Computed values

Task: estimate the r2SCAN+SOC result for a neutral Sn-on-Si antisite (site 1 of 3) in Sn2Si3 [I-4m2] (30-atom cell, Si-rich) (remark: doubtful: it includes the strain energy of another functional's geometry).
Answer: formation energy E_f -0.39 eV

Q: What does PET-MAD-S 1.6 (machine-learned potential) give for a neutral Ta interstitial in Cs2TaF2Br4 [C2/m] (36-atom cell, from the pure elements)?
A: The formation energy E_f is 3.31 eV.

Task: estimate the SOGGA result for neutral V_Sn (site 2 of 5) in Sn5S6Se4 [P3m1] (45-atom supercell, referenced to the pure elements) (remark: doubtful: it includes the strain energy of another functional's geometry).
Answer: formation energy E_f 2.90 eV

Task: estimate the HSE06 result for a neutral Co vacancy (next to 4 Al, 4 Co, 3 Ni and 1 Pt) in Co4PtNiAl2 [C2/m] (32-atom cell, from the pure elements) (remark: doubtful: it includes the strain energy of another functional's geometry).
Answer: formation energy E_f 1.08 eV

Task: estimate the PET-MAD-S 1.6 (machine-learned potential) result for neutral V_At in AgAt [F-43m] (At-rich case, periodic cell with 32 atoms).
Answer: formation energy E_f -0.01 eV

Task: estimate the PBEsol result for neutral V_F (site 2 of 2) in a sheet of ReOF2 (32-atom supercell, referenced to the pure elements).
Answer: formation energy E_f 4.02 eV

Task: estimate the BEEF-vdW result for neutral Te_Ag in AgCuSnTe3 [P2_1/m] (24-atom supercell, referenced to the pure elements) (remark: doubtful: it includes the strain energy of another functional's geometry).
Answer: formation energy E_f 0.57 eV

Q: What does PBEsol give for neutral V_Mg in Mg2LaNi9 [R-3m] (36-atom supercell, referenced to the pure elements)?
A: The formation energy E_f is 2.75 eV.

Task: estimate the r2SCAN result for neutral Hg_Zn (site 2 of 2) in Hg3Zn4S7 [I-4m2] (28-atom supercell, referenced to the pure elements).
Answer: formation energy E_f 1.59 eV

Task: estimate the r2SCAN+D3(BJ) result for neutral V_Zr in Zr2TiGeO8 [C222] (48-atom supercell, referenced to the pure elements).
Answer: formation energy E_f 16.67 eV

Q: What does LDA give for neutral H_i in Ba4SrSn3O12 [Im-3m] (40-atom supercell, referenced to the pure elements) (remark: doubtful: it includes the strain energy of another functional's geometry)?
A: The formation energy E_f is -2.01 eV.

Q: What does r2SCAN-L give for neutral V_Ag (site 1 of 2) in Ag4GeSb3Te8 [R-3m] (32-atom supercell, referenced to the pure elements) (remark: doubtful: it includes the strain energy of another functional's geometry)?
A: The formation energy E_f is 0.15 eV.